First-principles data

Formula, Space group, Case, Functional, Result
EuNiGe3, I4mm, 151Eu Mössbauer spectrum, r2SCAN, isomeric shift of Eu referred to EuF3 -9.8 mm/s; Eu quadrupole coupling constant 1.42 mm/s; V_zz(Eu) 1.13 ×10²¹ V/m²; Eu quadrupolar asymmetry parameter η_Q 0.00
europium plutonium fluoride EuPuF6, R-3m, Eu-151 Moessbauer spectrometry, r2SCAN, isomeric shift of Eu referred to EuF3 -6.0 mm/s
europium gold arsenide EuAuAs, P63/mmc, Eu-151 Moessbauer spectrometry, r2SCAN, isomeric shift of Eu referred to EuF3 -11.4 mm/s; Eu quadrupole coupling constant -0.46 mm/s; V_zz(Eu) -0.37 ×10²¹ V/m²; Eu quadrupolar asymmetry parameter η_Q 0.00
barium europium bromide Ba3EuBr8, I4/mmm, Eu-151 Moessbauer spectrometry, r²SCAN+rVV10, isomeric shift of Eu referred to EuF3 -15.2 mm/s; Eu quadrupole coupling constant 0.03 mm/s; V_zz(Eu) 0.022 ×10²¹ V/m²; Eu quadrupolar asymmetry parameter η_Q 0.00